Ge₄Mo₃Si₄V in Imm2 was studied in LDA (remark: doubtful: it includes the strain energy of another functional's geometry), where its formation enthalpy equals -0.35 eV per atom. Bi4O3S3 in P2/m was studied in SevenNet-l3i5 (machine-learned potential), where its formation enthalpy equals -0.57 eV per atom. MgHgZn3Se5 in R3m was studied in PBE+D3 (remark: doubtful: the cell isn't fully relaxed), where its formation enthalpy equals -0.69 eV per atom. Within r2SCAN, CoGePtSi in Pmc2₁ (remark: doubtful: it includes the strain energy of another functional's geometry) is found to have a formation enthalpy of -0.44 eV per atom. Within PET-OMat-S (machine-learned potential), thallium bismuth selenide in R-3m is found to have a formation enthalpy of -0.45 eV per atom. BaNbO₆SrZr in Pmmm was studied in SevenNet-0 (machine-learned potential), where its formation enthalpy equals -3.00 eV per atom. Within LAK, GaN₅Sc₄ in C2/m (remark: doubtful: it includes the strain energy of another functional's geometry) is found to have a formation enthalpy of -1.67 eV per atom. AuK₂NbO₄ in P-6m2 was studied in PBEsol, where its formation enthalpy equals -1.61 eV per atom.